DFT results

- amorphous HfO2 with 6.7 OH/nm², inhibitor layer of (dimethylamino)dimethyl(3,3,3-trifluoropropyl)silane (bound by SiMe2(C2H4CF3)(NMe2) + H* → SiC5H10F3* + C2H7N), 1.19 nm² surface unit cell: rev-vdW-DF2//r2SCAN+rVV10 (remark: r2SCAN+rVV10 missed its lab check on layers' densities and losses; one patch of a glass that a learned potential made) reaction energy per newly adsorbed molecule as the surface density rises from 0 to 0.8 molecules/nm² -1.15 eV
- clean TiN(100), inhibitor layer of 2,2,6,6-tetramethyl-3,5-heptanedione (enol) (bound by Hthd → C11H19O2* + ½ H2), 1.78 nm² surface unit cell: optB88-vdW//r2SCAN+rVV10 (remark: r2SCAN+rVV10 missed its lab check on layers' densities and losses) reaction energy per newly adsorbed molecule as the surface density rises from 0 to 0.6 molecules/nm² -2.51 eV